Crystal	Method	Result
P_i in the a-Ti0.50Si0.50 layer of a contact to Si (site 2, coordination 3 Ti + 5 Si, sample 23)	r2SCAN (VASP, unrelaxed, k points: 2)	segregation energy from the bulk 2.50 eV; shift of the electron barrier 0.039 eV
B for Si in plane 1 (site 3, with 4 Ti and 2 Si as neighbours) at a contact of amorphous Ti0.50Si0.50 on Si, sample 14	r2SCAN (VASP, relaxed, force limit: 0.01)	segregation energy from the bulk 0.52 eV; shift of the electron barrier 0.150 eV; volume added by the dopant -2.17 Å³
Ga impurity occupying Si site 3 in layer 2 of an amorphous Ti0.50(Si,Ge)0.50 contact to Si0.5Ge0.5 (2 Ge and 2 Si neighbors, wide sample 6)	r2SCAN (VASP, relaxed)	segregation energy from the bulk -0.28 eV; shift of the electron barrier 0.186 eV; volume added by the dopant 0.0848 Å³
phosphorus in place of germanium at site 5, coordinated to 3 Ti and 2 Si, inside the amorphous Ti0.33(Si,Ge)0.67 layer contacting the Si0.5Ge0.5 substrate (sample 3)	r2SCAN (VASP, relaxed, k points: 4)	segregation energy from the bulk -1.32 eV; shift of the electron barrier 0.05 eV; volume added by the dopant -2.81 Å³
arsenic in place of germanium at site 3, coordinated to 4 Ti and 2 Si, inside the amorphous Ti0.33(Si,Ge)0.67 layer contacting the Si0.5Ge0.5 substrate (sample 3)	HSE06 (our DFT code, unrelaxed)	segregation energy from the bulk -1.16 eV; shift of the electron barrier -0.159 eV
As for Si in the film (site 13, with 6 Ti and 2 Si as neighbours) at a contact of amorphous Ti0.50Si0.50 on Si, sample 6	HSE06 + SOC	segregation energy from the bulk -0.78 eV; shift of the electron barrier -0.001 eV